{"compound": "Ta2WCo", "space_group": "Fm-3m", "method": "DFT (r2SCAN)", "remark": "without LO-TO splitting", "top optical phonon [cm-1]": 208}
{"compound": "Au2B", "space_group": "Pnnm", "system": "on the lattice of Pt2B", "method": "hybrid DFT (HSE06)", "lowest optical phonon at the zone centre (negative if imaginary) [cm⁻¹]": -54.44}
{"compound": "Ta2AuAl", "space_group": "I4/mmm", "method": "SevenNet-l3i5 (machine-learned potential)", "bulk modulus [GPa]": 197}
{"compound": "2H-tungsten diselenide", "space_group": "P6_3/mmc", "system": "under 4.5 GPa", "method": "PBEsol on HSE06 bands + spin-orbit coupling", "remark": "doubtful", "electron mobility at 300 K (mean over directions) [cm²/(V s)]": 315.3, "electron mobility at 300 K (along c) [cm²/(V s)]": 344.4, "experimental value": "WSe2 (P63/mmc) at ambient pressure: electron mobility = 100 cm²/(V s)"}
{"compound": "NiCuPb2", "space_group": "P-3m1", "method": "hybrid DFT (HSE06)", "energy of formation [eV/atom]": 0.07}
{"compound": "tantalum digermanide", "space_group": "P6_222", "system": "strained +0.75% in shear between [0001] and [1-100]", "method": "MACE-MPA-0 (machine-learned potential)", "remark": "without LO-TO splitting", "top optical phonon [cm-1]": 238}
{"compound": "LaYPt2", "space_group": "Amm2", "system": "(001) plane strained biaxially by -0.8%", "method": "DFT-PBEsol", "calculated band gap [eV]": 0.00}
{"compound": "Ag2CdSnSSe3", "space_group": "Cm", "method": "DFT (r2SCAN)", "energy of formation [eV/atom]": -0.43}
{"compound": "BiSbTe3", "space_group": "P2/m", "method": "r2SCAN+D3(BJ)", "volume [Å³/atom]": 33.9}
{"compound": "Zr2NbSi2", "space_group": "P4/mbm", "method": "DFT-PBEsol", "lowest optical phonon at the zone centre (negative if imaginary) [cm⁻¹]": 128.5, "resistivity from phonons at 300 K (in the basal plane) [μΩ cm]": 13.49, "resistivity from phonons at 300 K (along c) [μΩ cm]": 13.45, "electron-phonon coupling constant λ": 0.166, "electrons' mean free path at 300 K [nm]": 14.43}
{"compound": "HfZr5Rh4Cu2", "space_group": "I4mm", "system": "(110) plane strained biaxially by +4.5%", "method": "r2SCAN+SOC", "density of states within about 0.4 eV of the Fermi level [states/eV per atom]": 0.836, "energy relative to the unstrained cell [meV/atom]": 23.13, "mean in-plane stress, positive in tension [GPa]": 4.947}
{"compound": "LaLuZrGa2", "space_group": "I-4m2", "system": "under 4 GPa", "method": "hybrid DFT (HSE06)", "calculated band gap [eV]": 0.00}
{"compound": "Rh2CoNi", "space_group": "C2/m", "method": "DFT-PBEsol", "energy of formation [eV/atom]": 0.07}
{"compound": "InAl3As4", "space_group": "Pm", "system": "in the unit cell of InAl3P4", "method": "PBE0@PBE", "calculated smallest direct gap [eV]": 2.825}
{"compound": "Lu2ZnC", "space_group": "P63/mmc", "method": "DFT-PBEsol", "density of states within about 0.2 eV of the Fermi level [states/eV per atom]": 0.939, "shear modulus (Hill average) [GPa]": 19.30, "Young's modulus (Hill average) [GPa]": 53.22, "elastic constant C11 [GPa]": 137.2, "elastic constant C12 [GPa]": 51.59, "elastic constant C13 [GPa]": 57.01}
{"compound": "ScHfAl4", "space_group": "F-43m", "method": "vdW-DF-cx", "volume [Å³/atom]": 17.4}
{"compound": "P-Ti3AlC", "system": "(001) plane strained biaxially by -1.2%", "method": "hybrid DFT (HSE06)", "remark": "without LO-TO splitting", "top optical phonon [cm-1]": 757}
{"compound": "Cs2La2ZnCdTe6", "space_group": "Amm2", "method": "r2SCAN+SOC", "mean electron mass [m_e]": 0.39}
{"compound": "Ca3MgO", "space_group": "Pm-3m", "method": "BLYP", "remark": "without LO-TO splitting", "top optical phonon [cm-1]": 239}
{"compound": "MgYGaSn", "space_group": "Pmmm", "method": "r2SCAN+rVV10", "volume [Å³/atom]": 22.1}
{"compound": "Ca2AgAu", "space_group": "Fm-3m", "method": "DFT (r2SCAN)", "calculated band gap [eV]": 0.00}
{"compound": "AlTaGe", "space_group": "P4/nmm", "system": "in the unit cell of MgTaGe", "method": "HISS", "density of states within about 0.2 eV of the Fermi level [states/eV per atom]": 0.378}
{"compound": "Al5P2As3", "space_group": "C2", "method": "GFN1-xTB (tight binding)", "volume [Å³/atom]": 21.5}
{"compound": "CuPt-ordered Ga2AsSb", "space_group": "R3m", "system": "(0001) plane strained biaxially by -1.5%", "method": "DFT (r2SCAN)", "lattice constant a [Å]": 4.115, "lattice constant c [Å]": 20.62, "density [g/cm³]": 5.538, "mean distance to the nearest neighbour [Å]": 2.494, "shortest distance from As to its first shell of neighbours [Å]": 2.450, "longest distance from As to its first shell of neighbours [Å]": 2.501}